Calculated properties

[AM05] Rh2SnY (10-10) [P63/mmc], film 7.7 angstroms in thickness: DOS near EF (about ±0.2 eV) = 0.798 states/eV per atom
[PBEsol+DMFT] AgAl4Co2 [R3m]: largest long-lived d-shell local moment in the paramagnetic state = 0.407 Bohr magnetons, highest instantaneous on-site magnetic moment of the d electrons = 1.448 Bohr magnetons, quasiparticle mass enhancement = 1.679
[r²SCAN] C4NZr5 [Immm]: DOS near EF (about ±0.2 eV) = 0.156 states/eV per atom
[r2SCAN+SOC] Ag3AlZn3 (0001) [P63/m], film 11.1 angstroms in thickness (remark: doubtful: it includes the strain energy of another functional's geometry): E_surf = 0.90 J/m2
[HSE06] AlCoFe4 (110) [P4/mmm], film 7.9 angstroms in thickness (remark: doubtful: it includes the strain energy of another functional's geometry): E_surf = 2.05 J/m2
[PBEsol] AsLiSSe (010) [Cm], film 7.9 angstroms in thickness: E_surf = 0.25 J/m2
[BEEF-vdW] Ca2NiCuSn4 [Amm2], (010) surface, 6.5 Å film: DOS near EF (about ±0.2 eV) = 0.612 states/eV per atom
[LDA] IrCoGe2 [P4/mmm], (110) surface, 6.2 Å film: DOS near EF (about ±0.2 eV) = 0.987 states/eV per atom, spin polarization near the Fermi level = -9.29 %, largest local magnetic moment (spin contribution) = 0.250 Bohr magnetons
[PET-MAD-S 1.6 (machine-learned potential)] La3Te4 [I-43d], S substituting for Te, 1 in 16: substitution energy = -0.68 eV
[PBEsol] Au6CrPd5 (001) [Immm], film 6.0 angstroms in thickness (remark: not the ground state): workfunction = 5.31 eV
[MACE-MPA-0 (machine-learned potential)] NbCr6SnGe5 [P-6m2]: cell volume per atom = 14.5 Å³ per atom
[LDA] BaIrRhSn2 (100) [I-4m2], film 8.9 angstroms in thickness: DOS near EF (about ±0.2 eV) = 0.521 states/eV per atom
[PBEsol] Li2O3Ta [C2/m]: Voigt–Reuss–Hill shear modulus = 70.13 GPa, Young's modulus (Voigt–Reuss–Hill average) = 175.2 GPa, ν_VRH = 0.249, isotropic aggregate VP = 5.438 km s⁻¹, S-wave velocity of the polycrystalline material = 3.145 km s⁻¹
[MACE-MPA-0 (machine-learned potential)] IrMn3 [Pm-3m]: E_form = -0.18 eV per atom
[r²SCAN] AgAl2AuO4 [P-6m2], Ge dopant on an Al site, 1 in every 8 substituted (remark: doubtful: two programs disagree under PBEsol): substitution energy = 5.10 eV
[HISS] Al2NiPtTi2 (11-20) [P-6m2], film 4.3 angstroms in thickness: computed band-gap energy = 0.00 eV
[PBEsol] Co2Ni3Si10 [I4/mmm], Al dopant on a Si site (site 3 of 3), 10% Al doping: DOS near EF (about ±0.4 eV) = 0.207 states/eV per atom
[r²SCAN] LiTaO2 [P63/mmc]: unit cell dimension a = 2.894 Å, cell parameter along the c axis = 10.47 Å, density ρ = 9.612 g/cm3, mean distance to the closest neighbouring atom = 2.114 Å, shortest interatomic distance = 2.105 Å
[WC] ZnTiO3 [Cmc21] (remark: doubtful: it includes the strain energy of another functional's geometry): E_form = -2.52 eV per atom; vs expt.: ZnTiO3 (R-3): formation enthalpy = -309.1 kcal/mol, or -2.681 eV/atom (298 K)
[PBEsol] ZrHf2Ta2Co [I-4m2]: density ρ = 13.26 g/cm3, mean distance to the closest neighbouring atom = 2.812 Å, unit cell dimension a = 4.438 Å, cell parameter along the c axis = 22.10 Å, mean separation ⟨d⟩ between hafnium and its 12 closest neighbors = 2.976 Å, mean separation ⟨d⟩ between tantalum and its 12 closest neighbors = 2.975 Å
[rVV10] NbS8Sn2Zr [Pm], Ga dopant on a Sn site (site 2 of 2), 1 in every 8 substituted: DOS near EF (about ±0.4 eV) = 0.202 states/eV per atom
[PBEsol] C4TaW2Zr [P-1]: DOS near EF (about ±0.4 eV) = 0.262 states/eV per atom
[HSE06] BCa3O3P [P63/mmc], neutral P on the B site, 48-site supercell, all Δμ = 0 relative to the elemental phases (remark: doubtful: it includes the strain energy of another functional's geometry): formation enthalpy = 1.89 eV
[PBEsol+D3(BJ)] BiCa2NZn [P4/mmm]: DOS near EF (about ±0.4 eV) = 0.134 states/eV per atom
[r2SCAN+rVV10] GaI4Y [C2/m], neutral Y on the Ga site, 36 atoms/cell (remark: doubtful): total spin moment per cell = 0.000 Bohr magnetons, largest local magnetic moment (spin contribution) = 0.000 Bohr magnetons
[GAM] Bi2Ca3NSc [Immm]: cell volume per atom = 26.8 Å³ per atom
[PBEsol] CoIr3 [Pmmm], neutral Ir vacancy (next to 4 Co and 8 Ir), 32 atoms/cell: DOS near EF (about ±0.4 eV) = 1.175 states/eV per atom, spin polarization near the Fermi level = -7.38 %, total spin moment per cell = 9.736 Bohr magnetons, largest local magnetic moment (spin contribution) = 1.254 Bohr magnetons
[PBEsol] kesterite Cu2GeTe4Zn, Ta dopant on a Cu site (site 2 of 2), 1 in every 8 substituted (remark: doubtful): substitution energy = 2.03 eV
[r2SCAN+SOC] Zr3PdCu2Al3 [P-62m], Au substituting for Cu, 1 in 12 (remark: doubtful: it includes the strain energy of another functional's geometry): substitution energy = -0.85 eV
[HSE06] PtTa (101) [P4/mmm], film 18.4 angstroms in thickness: DOS near EF (about ±0.2 eV) = 0.550 states/eV per atom
[HSE06] Ti2VSi6 [C222], (001) surface, 12.9 Å film (remark: doubtful: it includes the strain energy of another functional's geometry): E_surf = 2.12 J/m2
[HSE06] Mg2Nb2O7 [C2/m], (010) surface, 13.1 Å film: E_surf = 0.69 J/m2